{"compound": "4H-SiC", "space_group": "P63mc", "system": "As on Si's site, 4H polytype, quasi-cubic (k) Si site, charge +1, no free-carrier scattering, averaged over directions", "method": "HSE06 (partly with r2SCAN force constants) + T-matrix and Boltzmann transport", "remark": "the same calculation in r2SCAN missed its lab check on dopants that give free carriers; the defect's scattering is probably a little low", "threshold defect concentration (lowering the lattice thermal conductivity at 300 K by 10%) [cm⁻³]": 6.1e+18, "threshold defect concentration (lowering the lattice thermal conductivity at 300 K by 50%) [cm⁻³]": 1.1e+20}
{"compound": "indium monoarsenide (InAs)", "system": "Si_As defect, -1 charge state, excluding phonon scattering by free carriers", "method": "r2SCAN + T-matrix and Boltzmann transport", "remark": "this method missed its lab check on dopants that give free carriers; the defect's scattering is probably a little low; the host's gap nearly or wholly closes in this functional", "threshold defect concentration (lowering the lattice thermal conductivity at 300 K by 10%) [cm⁻³]": 6.2e+19}
{"compound": "zinc-blende GaAs", "space_group": "F-43m", "system": "C on Ga's site, charge +1, no free-carrier scattering", "method": "PBEsol (partly with r2SCAN force constants) + T-matrix and Boltzmann transport", "remark": "the same calculation in r2SCAN missed its lab check on dopants that give free carriers; the defect's scattering is probably a little low", "threshold defect concentration (lowering the lattice thermal conductivity at 300 K by 10%) [cm⁻³]": 2.3e+19, "threshold defect concentration (lowering the lattice thermal conductivity at 300 K by 50%) [cm⁻³]": 4.1e+20}
{"compound": "indium monophosphide (InP)", "system": "Ga_In defect, zero net charge", "method": "HSE06 (partly with r2SCAN force constants) + T-matrix and Boltzmann transport", "remark": "the same calculation in r2SCAN missed its lab check", "threshold defect concentration (lowering the lattice thermal conductivity at 300 K by 10%) [cm⁻³]": 1.4e+19, "threshold defect concentration (lowering the lattice thermal conductivity at 300 K by 50%) [cm⁻³]": 2.1e+20}
{"compound": "diamond (carbon)", "system": "Zr_C defect, zero net charge", "method": "HSE06 (partly with r2SCAN force constants) + T-matrix and Boltzmann transport", "remark": "the same calculation in r2SCAN missed its lab check; from a small supercell, whose images affect the defect strongly", "threshold defect concentration (lowering the lattice thermal conductivity at 300 K by 10%) [cm⁻³]": 8.6e+17, "threshold defect concentration (lowering the lattice thermal conductivity at 300 K by 50%) [cm⁻³]": 1.3e+19}
{"compound": "IGZO (ZnInGaO4)", "space_group": "R3m", "system": "Zr_In defect, orientationally averaged, ordered configuration, +1 charge state, without scattering by free carriers", "method": "HSE06 (partly with r2SCAN force constants) + T-matrix and Boltzmann transport", "remark": "the same calculation in r2SCAN missed its lab check on dopants that give free carriers; the defect's scattering is probably a little low; the change in the bonds probably reaches beyond the atoms calculated; the real, disordered material conducts heat much less well", "threshold defect concentration (lowering the lattice thermal conductivity at 300 K by 10%) [cm⁻³]": 1.5e+20}
{"compound": "elemental silicon (Si)", "system": "Ag_i defect, +1 charge state, excluding phonon scattering by free carriers", "method": "HSE06 (partly with r2SCAN force constants) + T-matrix and Boltzmann transport", "remark": "the same calculation in r2SCAN missed its lab check on dopants that give free carriers", "threshold defect concentration (lowering the lattice thermal conductivity at 300 K by 10%) [cm⁻³]": 2.1e+18, "threshold defect concentration (lowering the lattice thermal conductivity at 300 K by 50%) [cm⁻³]": 5.1e+19}
{"compound": "aluminium nitride (AlN)", "system": "C_i defect, direction-averaged, defect charge -2, carrier-phonon scattering not included", "method": "r2SCAN + T-matrix and Boltzmann transport", "remark": "this method missed its lab check on dopants that give free carriers; the defect's scattering is probably a little low", "threshold defect concentration (lowering the lattice thermal conductivity at 300 K by 10%) [cm⁻³]": 4.6e+18, "threshold defect concentration (lowering the lattice thermal conductivity at 300 K by 50%) [cm⁻³]": 6.2e+19}
{"compound": "wurtzite InN", "space_group": "P63mc", "system": "Sn on In's site, charge +1, no free-carrier scattering, averaged over directions", "method": "HSE06 (partly with r2SCAN force constants) + T-matrix and Boltzmann transport", "remark": "the same calculation in r2SCAN missed its lab check on dopants that give free carriers; the defect's scattering is probably a little low", "threshold defect concentration (lowering the lattice thermal conductivity at 300 K by 10%) [cm⁻³]": 4.4e+19, "threshold defect concentration (lowering the lattice thermal conductivity at 300 K by 50%) [cm⁻³]": 7.9e+20}
{"compound": "β-Ga2O3", "space_group": "C2/m", "system": "H on O's site, threefold (two tetrahedral Ga neighbors) O site, charge +1, no free-carrier scattering, averaged over directions", "method": "r2SCAN + T-matrix and Boltzmann transport", "remark": "this method missed its lab check on dopants that give free carriers; the defect's scattering is probably a little low", "threshold defect concentration (lowering the lattice thermal conductivity at 300 K by 10%) [cm⁻³]": 1.1e+20}
{"compound": "zincblende boron monoarsenide", "system": "Ga_B defect, zero net charge", "method": "HSE06 (partly with r2SCAN force constants) + T-matrix and Boltzmann transport", "remark": "the same calculation in r2SCAN missed its lab check", "threshold defect concentration (lowering the lattice thermal conductivity at 300 K by 10%) [cm⁻³]": 5.1e+17, "threshold defect concentration (lowering the lattice thermal conductivity at 300 K by 50%) [cm⁻³]": 5.7e+18}
{"compound": "beta-trisilicon tetranitride", "system": "H_N defect, N site at Wyckoff 2c (C_3 axis), q = 0, H relaxed off-site, orientational average", "method": "HSE06 (partly with r2SCAN force constants) + T-matrix and Boltzmann transport", "remark": "the same calculation in r2SCAN missed its lab check; this method makes the pure crystal's conductivity far too high; a defect's relative effect may be much too large; rough, as an atom is too loosely held to be harmonic", "threshold defect concentration (lowering the lattice thermal conductivity at 300 K by 10%) [cm⁻³]": 4.2e+18, "threshold defect concentration (lowering the lattice thermal conductivity at 300 K by 50%) [cm⁻³]": 5.5e+19}
{"compound": "aluminium arsenide (AlAs)", "system": "Si_As defect, -1 charge state, excluding phonon scattering by free carriers", "method": "r2SCAN + T-matrix and Boltzmann transport", "remark": "this method missed its lab check on dopants that give free carriers; the defect's scattering is probably a little low", "threshold defect concentration (lowering the lattice thermal conductivity at 300 K by 10%) [cm⁻³]": 1.4e+19, "threshold defect concentration (lowering the lattice thermal conductivity at 300 K by 50%) [cm⁻³]": 2.2e+20}
{"compound": "cubic diindium trioxide", "system": "H_i defect, +1 charge state, excluding phonon scattering by free carriers", "method": "r2SCAN + T-matrix and Boltzmann transport", "remark": "this method missed its lab check on dopants that give free carriers; the defect's scattering is probably a little low", "threshold defect concentration (lowering the lattice thermal conductivity at 300 K by 10%) [cm⁻³]": 2.3e+20}
{"compound": "zincblende aluminum monophosphide", "system": "H_P defect, q = +2, H relaxed off-site, no electron–phonon scattering", "method": "HSE06 (partly with r2SCAN force constants) + T-matrix and Boltzmann transport", "remark": "the same calculation in r2SCAN missed its lab check on dopants that give free carriers; the defect's scattering is probably a little low", "threshold defect concentration (lowering the lattice thermal conductivity at 300 K by 10%) [cm⁻³]": 4.1e+18, "threshold defect concentration (lowering the lattice thermal conductivity at 300 K by 50%) [cm⁻³]": 5.1e+19}
{"compound": "sapphire (aluminum(III) oxide)", "system": "Sb_Al defect, direction-averaged, defect charge +2, carrier-phonon scattering not included", "method": "r2SCAN + T-matrix and Boltzmann transport", "remark": "this method missed its lab check on dopants that give free carriers; the defect's scattering is probably a little low", "threshold defect concentration (lowering the lattice thermal conductivity at 300 K by 10%) [cm⁻³]": 2.3e+19, "threshold defect concentration (lowering the lattice thermal conductivity at 300 K by 50%) [cm⁻³]": 3.8e+20}
{"compound": "gallium monophosphide (GaP)", "system": "H_i defect, +1 charge state, excluding phonon scattering by free carriers", "method": "HSE06 (partly with r2SCAN force constants) + T-matrix and Boltzmann transport", "remark": "the same calculation in r2SCAN missed its lab check on dopants that give free carriers; the defect's scattering is probably a little low; rough, as an atom is too loosely held to be harmonic", "threshold defect concentration (lowering the lattice thermal conductivity at 300 K by 10%) [cm⁻³]": 8.8e+17, "threshold defect concentration (lowering the lattice thermal conductivity at 300 K by 50%) [cm⁻³]": 2.4e+19}
{"compound": "zincblende GeSi", "system": "Nb_Ge defect, ordered configuration, -1 charge state, 2 unpaired spins, carrier scattering excluded", "method": "PBEsol (partly with r2SCAN force constants) + T-matrix and Boltzmann transport", "remark": "the same calculation in r2SCAN missed its lab check on dopants that give free carriers; leaves out scattering by the defect's spin or reorientation; from a small supercell, whose images affect the defect strongly; the real, disordered material conducts heat much less well", "threshold defect concentration (lowering the lattice thermal conductivity at 300 K by 10%) [cm⁻³]": 2.6e+18, "threshold defect concentration (lowering the lattice thermal conductivity at 300 K by 50%) [cm⁻³]": 4.8e+19}
{"compound": "MgO", "space_group": "Fm-3m", "system": "Y on Mg's site, charge +1, no free-carrier scattering", "method": "r2SCAN + T-matrix and Boltzmann transport", "remark": "this method missed its lab check on dopants that give free carriers; the defect's scattering is probably a little low", "threshold defect concentration (lowering the lattice thermal conductivity at 300 K by 10%) [cm⁻³]": 2.4e+19, "threshold defect concentration (lowering the lattice thermal conductivity at 300 K by 50%) [cm⁻³]": 4.2e+20}
{"compound": "rutile tin(IV) oxide", "system": "Si_Sn defect, defect charge q = 0, orientation-averaged", "method": "HSE06 (partly with r2SCAN force constants) + T-matrix and Boltzmann transport", "remark": "the same calculation in r2SCAN missed its lab check", "threshold defect concentration (lowering the lattice thermal conductivity at 300 K by 10%) [cm⁻³]": 4.6e+19, "threshold defect concentration (lowering the lattice thermal conductivity at 300 K by 50%) [cm⁻³]": 6.7e+20}